At the scalar-relativistic r2SCAN level, an isolated pair of neutral Mg and Fe atoms (lowest electronic state found, head-on collision, by centre-of-mass energy) (remark: not checked against measurements) shows a r_min(E = 1000 eV) of 0.4265 Å and a r_min(E = 3000 eV) of 0.2807 Å.

At the r2SCAN-D4//ωB97X-D3(BJ) level, the gas-phase electron-impact dissociative ionization e + CHF2I → CF2I⁺ + H + 2e shows a reaction threshold energy from thermochemistry at 0 K of 12.10 eV.

According to r2SCAN-D4//ωB97X-D3(BJ), gaseous MoCl3(NH2)⁻ (quartet, anion of: amidotrichloromolybdenum) (remark: the doublet is spin-contaminated, so the true gap may differ much) has a change in electronic energy from quartet to doublet of 0.61 eV.

According to r2SCAN ΔSCF on r2SCAN+rVV10 geometries, a C atom (in C2H5Zn; bonded to 2 H, C and Zn) of the adsorbed product of the step ZnEt2 → ZnEt* + Et* on Mo(110) (clean surface) (surface concentration Γ = 0.89 nm⁻²) (remark: not checked against measurements; the product may have lower forms; a charge-transfer final state, so the main line may lie higher) has a core-level C 1s binding-energy shift (relative to C bonded to 2 H, C and Zn in gaseous ZnEt2, after adding the adsorbate-free surface's work function) of -1.67 eV and a final-state (screening) part of the C 1s shift (relative to C bonded to 2 H, C and Zn in gaseous ZnEt2, after adding the adsorbate-free surface's work function) of -2.22 eV.

According to r²SCAN, an extra La atom in amorphous SiOCN with 11% H (charge 0, mean over cells' lowest sites) (remark: the glass is a bond-switching model; charge or spin leaves the guest in some cells) has a La Bader charge of 2.12 e and a spin moment of the whole cell (N↑ − N↓) of 1 Bohr magnetons.

At the LAK on r2SCAN geometries level, an In atom (with a share of the trapped electrons; neighbours O at 2.11, 2.16, 2.25, 2.34 and 2.62 Å; nearest metal In at 2.98 Å; 2.4 Å from the defect) at an O vacancy (charge 0; the missing O was bonded to 4 In; nearest metals In at 2.0 Å, In at 2.1 Å, In at 2.3 Å, In at 2.4 Å and In at 3.5 Å) in amorphous In-Zn oxide (In:Zn = 5:1) (remark: such values missed their lab check, which had only other elements; a learned potential made the glass; it may ionize in a larger cell) shows a nuclear quadrupole interaction constant C_Q(¹¹⁵In) of 298 MHz and a quadrupole asymmetry parameter η of 0.43.

At the r²SCAN level, SiGe (F-43m) with N on 3.7% of the Si sites (8.7×10²⁰ cm⁻³) (ordered alloy, periodic array of neutral dopants, at the undoped r2SCAN lattice, no spin-orbit coupling) (remark: not checked against measurements) shows a cell volume times rms matrix element of the dopant potential between conduction states separated by 1.07 Å⁻¹ and lying 0.12 eV from the band edge of 26 eV Å³.

At the HSE06 level, a Fe substitutional on Ti in rutile titanium dioxide in P4_2/mnm, no. 136 (charge +1, spin 3/2, about C2v symmetry, nucleus: Fe with 6 O at 1.77 to 2.04 Å, part of the defect and with the most spin) (remark: transition-metal guests' couplings missed their lab check; this charge is never the stable one; the ground state is unsure; the orbital term is left out, and may be large) shows a ⁵⁷Fe Fermi contact coupling of -14.6 MHz and an anisotropic ⁵⁷Fe hyperfine coupling constant b (A∥ = a + 2b) of -0.61 MHz.

According to r²SCAN, an O atom (bonded to 3 In at 2.07 to 2.13 Å) in a-InGaZnO (In:Ga:Zn = 1:1:2) (pristine structure from quench run 2) (remark: such values missed their lab check; a learned potential made the glass) has a ¹⁷O quadrupolar coupling constant C_Q of 2.70 MHz and a quadrupole asymmetry parameter η of 0.33.

According to r2SCAN+rVV10//rev-vdW-DF2, Ta(NH)Br* → Ta(NH)* + Br* on the N-terminated ε-TaN(10-11) surface (remark: this method puts whole depositions too far uphill) has a reaction energy with each species adsorbed separately of 0.24 eV.

At the PBEsol ΔSCF on r2SCAN+rVV10 geometries level, a C atom (in a molecule with no bond to the surface; bonded to 2 C and S) of intact adsorbed PhSH on amorphous SiO2 with 4.1 Si-CH3 groups/nm² (surface concentration Γ = 0.69 nm⁻²) (remark: its lab check passed, but had no case like this; one small patch, and a learned potential made the glass) shows a C 1s BE (vs. E_vac of the adsorbate-free surface, one-point calibration to experiment) of 290.15 eV.

At the LAK on r2SCAN geometries level, a Zn atom (bonded to 4 O; 3.19 Å from the defect) at an O vacancy holding one H (charge -1; as H on metal; the missing O was bonded to 2 In and 1 Ga; nearest metals In at 1.9 Å, Ga at 2.1 Å, In at 2.3 Å, Zn at 2.7 Å and Zn at 3.2 Å) in a-InGaZnO (In:Ga:Zn = 2:1:1) (remark: such values missed their lab check; a learned potential made the glass; it may ionize in a larger cell; metals trap two of the electrons, and in HSE06 such forms are almost never as stable as charge +1) shows a C_Q(⁶⁷Zn) of 33.2 MHz.